DFT-PBEsol predicts that Sc4ZrRh (C2/m) has a volume of 20.8 Å³ per atom.

MACE-MPA-0 (machine-learned potential) gives the (101) surface of Ta5RhPt4 (P4/mmm, #123) (8.3 Å film) a surface energy σ of 2.49 J/m^2.

DFT-r2SCAN gives nitrogen at the oxygen position in Y3ScO (R-3m, #166) (1 in 7) a density of states within about 0.4 eV of the Fermi energy of 1.176 states/eV per atom.

DFT-HSE06 gives Sc substituting for Zr in ZrNi2Al5 (C2/m) (1 in 4) (remark: doubtful: it includes the strain energy of another functional's geometry) a substitutional energy of 0.54 eV.

r²SCAN+SOC gives In2Al3P4Sb (Cm, #8) an average electron effective mass of 0.34 m₀.

DFT-HSE06 predicts that fluorine at the oxygen position in CaMn7O12 (Im-3, #204) (4.17% F) (remark: not the ground state) has a total magnetic moment per cell of 55 Bohr magnetons and a largest on-site spin moment of 3.614 Bohr magnetons.

DFT-HSE06 gives the (11-20) surface of BeZnTe2 (P3m1) (8.2 Å film) a computed Eg^dir of 3.254 eV.

r²SCAN+D3(BJ) gives ScHfN2 (P6_3/mmc, #194) a density of states within about 0.4 eV of the Fermi energy of 0.264 states/eV per atom.